## Ba3Ag2Zn2 (Immm)
DFT-r2SCAN results
ħω_p (intraband, unscreened): 3.34 eV
smallest principal Drude plasma energy ħω_p: 2.86 eV
lowest plasmon frequency: 7.39 eV
negative of the ratio of the real to the imaginary part of the permittivity at 633 nm: 0.96
solar absorptivity of the opaque material: 35 %
VLT (10 nm film): 44 %